DFT results

Task: estimate the r²SCAN result for ordered Mg₀.₅Zn₀.₅Pd₃ (space group P4/mmm).
Answer: ε1 at 633 nm -5.0 and imaginary part of the dielectric function at 633 nm 17

Q: What does r²SCAN+rVV10 give for Sr2FeIr (space group R3m)?
A: The average Sr Bader charge is 0.97 e, the average Fe Bader charge is -0.08 e and the average Ir Bader charge is -1.87 e.